Calculated properties

A chromium substitutional on zirconium in ZrNi2Si2 in I4/mmm (1 in 5) was studied in HSE03, where its electronic density of states near the Fermi level (within about 0.4 eV) equals 0.409 states/eV per atom, its spin polarization ratio near the Fermi energy equals 4.20 %, its total magnetic moment per cell equals 2.764 μ_B and its maximum local spin moment equals 3.895 μ_B.
Within PBEsol, a (11-20)-oriented surface of CrB2 (chromium diboride) in R-3m (7.2 Å film) is found to have an average nearest-neighbour interatomic distance of 1.819 angstrom, a vertical distance between the film's topmost and bottommost nuclei of 5.969 angstrom and a min. internuclear distance of 1.633 angstrom.